## tetragonal Rh₃IrPt₄ in #139
r2SCAN results
states at Fermi level with spin-orbit coupling: 1.40 per eV per atom
cohesive energy with spin-orbit coupling: 5.34 eV/atom

## tetragonal Ba₂CuF₆ in #139
r2SCAN results
net magnetic moment: 0.0 μB/atom

## tetragonal HfNiIrGa in #119
r2SCAN results
states at the Fermi level per eV per atom of its element (Hf 5d): 0.28
states at the Fermi level per eV per atom of its element (Ni 3d): 0.51
states at the Fermi level per eV per atom of its element (Ir 5d): 0.23
states at the Fermi level per eV per atom of its element (Ga 4s): 0.010
states at the Fermi level per eV per atom of its element (Ga 4p): 0.16

## Bi2CuSbSe5 in Cmc21
r2SCAN+rVV10 results
formation energy: -0.3 eV/atom

## tetragonal V₂IrPd in #123
r2SCAN results
sizes of spin moments (with spin-orbit coupling, V): 0.69 μB

## monoclinic Y₃RuSn₃ in #12
r2SCAN results
elastic constant (C11): 143 GPa
elastic constant (C12): 57.7 GPa
elastic constant (C13): 43.4 GPa
elastic constant (C22): 115 GPa
elastic constant (C23): 69.9 GPa
elastic constant (C33): 130 GPa

## Ta4AlC2 in Cmcm
r2SCAN results
field gradient Vzz (Al): -0.53 ×10²¹ V/m²
field gradient's asymmetry (Al): 0.08
quadrupole coupling size (Al): 1.89 MHz
highest NQR line (Al): 0.566 MHz
field gradient Vzz (C): -0.75 ×10²¹ V/m²
field gradient's asymmetry (C): 0.34

## monoclinic SrMg₁₁Zn in #12
r2SCAN results
resistivity times mean free path along worst axis: 21.4 ×10⁻¹⁶ Ω m²